Calculated properties

When chalcopyrite zinc silicon diphosphide is calculated with revTPSS, the lattice constant a is 5.381 angstrom and the lattice constant c is 10.454 angstrom. Experimentally, it has a = 5.398 Å (chalcopyrite, X-ray diffraction).